DFT results

Crystal & Space group & Functional & Result \\
\hline
BaNiF$_{6}$ & R$\bar{3}$m & HSE06 & calculated E$_{g}$ (direct) 4.03 eV; calculated band gap with SOC 4.03 eV \\
Ba$_{2}$Sn$_{3}$O$_{8}$ & C2/m & HSE06 & calculated E$_{g}$ (direct) 4.40 eV; calculated band gap with SOC 3.87 eV \\
kyawthuite (BiSbO$_{4}$) & C2/c & HSE06 & calculated E$_{g}$ (direct) 4.57 eV \\
Li$_{2}$MnBr$_{6}$ & R$\bar{3}$ & HSE06 & calculated E$_{g}$ (direct) 1.59 eV \\